DFT results

Compound; Case; Method; Remark; C_Q(¹⁷O) [MHz]; Electric-field-gradient (EFG) asymmetry η
InGaZnO4 quenched into the amorphous state at 270 K ps⁻¹; "O atom (bonded to 1 In and 2 Ga; 3.12 Å from the defect) at interstitial H (charge -1; as a hydroxyl; nearest metals In at 2.5 Å, In at 2.5 Å, In at 2.8 Å, Zn at 2.8 Å and In at 3.0 Å)"; DFT (r2SCAN); "such values missed their lab check; a learned potential made the glass; metals trap two of the electrons, and in HSE06 such forms are almost never as stable as charge +1"; 6.70; 0.29